DFT results

trigonal Cu$_6$BrF$_2$I$_3$ [P31m, No. 157]; GGA-PBEsol (remark: doubtful: the cell and its end members may not have kept one structure); energy of mixing from Cu2BrI and Cu2FI in the P3m1 structure 32.96 meV/atom
trigonal Cu$_6$Br$_2$FI$_3$ [P31m, No. 157]; SevenNet-0 (machine-learned potential) (remark: doubtful: the cell and its end members may not have kept one structure); energy of mixing from Cu2BrI and Cu2FI in the P3m1 structure 13.00 meV/atom